Calculations on a C–H defect pair (C_O–H_i) in monoclinic HfO2 (charge 0, spin 1/2, on the O site with 3 Hf at a mean 2.08 Å, about C1 symmetry, nucleus: Hf with 6 O at 2.03 to 2.27 Å and 1 C at 2.30 Å, 2.3 Å from the atom with the most spin) with PBEsol on HSE06 geometries (remark: this charge is never the stable one; the isotropic part lacks core polarization) yield an isotropic ¹⁷⁷Hf hyperfine coupling a of 50.6 MHz and an axial ¹⁷⁷Hf hyperfine coupling b (A∥ = a + 2b) of 5.73 MHz.